Computed values

AuCu5I6 (space group P3m1) | DFT-PBE (remark: doubtful: it includes the strain energy of another functional's geometry) | enthalpy of formation -0.20 eV/atom
SbB2N3 (space group Cmcm, no. 63) | rev-vdW-DF2 | enthalpy of formation -0.22 eV/atom